DFT results

Within r2SCAN, NbW2MoB4 (Amm2, No. 38) (remark: doubtful: the average over energy may be far from the value at the Fermi level itself, and can even change the other way) is found to have a DOS near EF (about ±0.4 eV) of 0.361 states/eV per atom.
RbLi2F3(100) (I4/mmm, No. 139) (3.9 Å film) was studied in PBEsol, where its E_surf equals 0.39 J m-2.
Within r2SCAN, a neutral Al-on-Sb antisite (8-fold site) in Nb2AlSb3 (P-4m2) (24-atom cell, from the pure elements) is found to have a formation enthalpy of 0.02 eV.
Within r2SCAN, Hf5Rh4Zn(110) (P4/mmm, No. 123) (9.3 Å film) is found to have a work function Φ of 4.07 eV.
Pd6InSb (P-6m2) was studied in BEEF-vdW, where its DOS near EF (about ±0.4 eV) equals 0.451 states/eV per atom.
A sheet of InGaSSe (P3m1) (1 layer) was studied in rVV10, where its reciprocal of the direction-averaged inverse hole effective mass equals 0.290 m0.
Cl replacing O (next to 1 Ga and 1 Si) in Ca3Ga3Si2TaO14 (P321, No. 150) (1 in 28) was studied in PBEsol, where its calculated widest band gap in the vicinity of the Fermi level equals 3.726 eV and its calculated gap between the highest occupied and lowest unoccupied levels equals 0.000 eV.
Mn2Fe3Al3 (Immm) was studied in MACE-MPA-0 (machine-learned potential) (remark: without LO-TO splitting), where its highest phonon wavenumber at q = 0 (without LO–TO splitting) equals 356 cm^-1.
Within r2SCAN, CaVAs2O8 (C2/m) (remark: doubtful: it includes the strain energy of another functional's geometry) is found to have a ΔEf of -2.09 eV/atom.
A neutral O monovacancy (site 1 of 5) in CrPO5 (Cc, No. 9) (28-atom cell) was studied in HSE06, where its calculated widest band gap in the vicinity of the Fermi level equals 1.653 eV, its calculated gap between the highest occupied and lowest unoccupied levels equals 1.653 eV, its net μ_spin per cell equals 6 μB and its maximum site-projected spin moment equals 2.389 μB.
Within vdW-DF-cx, Ti4MoWCr6 (I4/mmm, No. 139) (remark: doubtful: it includes the strain energy of another functional's geometry) is found to have a ΔEf of 0.03 eV/atom.
Sc4SbTeS2 (P2/m, No. 10) was studied in PET-MAD-S 1.6 (machine-learned potential), where its ΔEf equals -1.64 eV/atom.
Co5Ag3(100) (Imm2, No. 44) (3.9 Å film) was studied in r2SCAN, where its DOS near EF (about ±0.2 eV) equals 0.593 states/eV per atom, its DOS spin polarization near EF equals -41.77 % and its maximum site-projected spin moment equals 2.145 μB.
Within LDA, Cd replacing Na in NaInGe (F-43m, No. 216) (1 in 8) is found to have a DOS near EF (about ±0.4 eV) of 0.184 states/eV per atom.
A neutral Ru monovacancy (site 4 of 4) in TaRu2RhAl2 (P4mm, No. 99) (48-atom cell, from the pure elements) was studied in r2SCAN+SOC (remark: doubtful: it includes the strain energy of another functional's geometry), where its formation enthalpy equals 1.57 eV.
Within MS-B86bl, Ta replacing Sn (3-fold site) in Sn3O4 (P2_1/c, No. 14) (1 in 12) (remark: doubtful: it includes the strain energy of another functional's geometry) is found to have a substitution energy of 0.67 eV.
Within r2SCAN, LiAlO2 (I41/amd) is found to have a calculated widest band gap in the vicinity of the Fermi level of 7.199 eV and a calculated gap between the highest occupied and lowest unoccupied levels of 7.199 eV.
Within r2SCAN, Y2PdCu3Ga4 (C222, No. 21) is found to have a DOS near EF (about ±0.4 eV) of 0.462 states/eV per atom.
RbKZnSi (Amm2, No. 38) was studied in PBEsol, where its ΔEf equals 0.00 eV/atom.
Neutral antisite Al on the Ni sublattice (site 1 of 4) in PtNi4CuAl6 (P4mm, No. 99) (24-atom cell) was studied in r2SCAN, where its DOS near EF (about ±0.4 eV) equals 0.305 states/eV per atom.
Y4O (Pm-3m, No. 221) was studied in HSE06, where its DOS near EF (about ±0.4 eV) equals 1.049 states/eV per atom.
Ti4Fe3RuAl8 (P-43m, No. 215) was studied in r2SCAN, where its V/N equals 13.6 Å³ per atom.
Within HSE06, Ge2HfTiO6 (R3m, No. 160) (remark: doubtful) is found to have a CBM effective mass of 1.46 m0.
FrPbSb(010) (C2/m, No. 12) (9.2 Å film) was studied in HSE06 (remark: doubtful: it includes the strain energy of another functional's geometry), where its E_surf equals 0.28 J m-2.
A neutral Nb vacancy (site 2 of 5) in Nb14MoRh (P4/mmm) (32-atom cell) was studied in WC, where its DOS near EF (about ±0.4 eV) equals 1.004 states/eV per atom.
NiAgCu5(100) (I4mm, No. 107) (6.6 Å film) was studied in PBEsol, where its calculated band gap equals 0.00 eV.
Ag8Hg4Ge4PS15 (Cm, No. 8) was studied in HSE06, where its calculated gap between the highest occupied and lowest unoccupied levels equals 0.000 eV.
Bi2GeO5 (Cmc2_1, No. 36) was studied in evGW@r2SCAN, where its median optical transition energy equals 8.477 eV.
Within r2SCAN, PtZn7 (Fm-3m, No. 225) is found to have a lattice parameter along the a axis of 7.647 Å.
Within mBJ, ZnYInGeN4 (C2, No. 5) is found to have a reflectivity R(λ = 589 nm) of 17.06 %, a refractive index at 589 nm of 2.407, a k at 589 nm of 0.000, a refractive index at 193 nm of 2.529 and a k at 193 nm of 1.594.
Sc5Hf3N8 (R-3m, No. 166) was studied in HSE06, where its DOS near EF (about ±0.4 eV) equals 0.161 states/eV per atom.
A 2D sheet of ZrPtSe4 (C2/m, No. 12) (1 layer) was studied in EV93, where its ionisation energy equals 4.95 eV.